Calculations on Zr2AsO2 (space group I4/mmm) with r2SCAN yield an E_f of -2.65 eV per atom.
Calculations on La3GaSe6 (space group Cmc2_1, no. 36) with r²SCAN+rVV10 yield a cell volume per atom of 29.2 A^3/atom.